First-principles data

H elimination from cyclo[CH2CH2CH2CHCH]* to give cyclo[CH2CH2CHCHCH]* + H* on the Si-terminated (011) face of PtSi (b < a < c) by harmonic transition-state theory on r2SCAN+rVV10//rev-vdW-DF2 (remark: the same calculation in rev-vdW-DF2 missed its lab check on barriers; no saddle, as the path falls straight to the products) → base-10 logarithm of the forward reaction rate constant in s⁻¹ at 200 °C 1.2, base-10 logarithm of the forward reaction rate constant in s⁻¹ at 300 °C 3.3, base-10 logarithm of the forward reaction rate constant in s⁻¹ at 400 °C 4.8, log10(k_rev/s⁻¹) at 300 °C, per site at unit coverages 0.8, log10 γ at 300 °C, γ = reaction probability per gas-surface collision 0.0